DFT results

## Sc$_3$InGa$_2$Al$_4$N$_{10}$ (space group C2)
r²SCAN results
E$_{mix}$ (ref. In$_2$GaAl$_2$N$_5$ and Sc$_2$GaAl$_2$N$_5$, both I$\bar{4}$m2): -4.456 meV per atom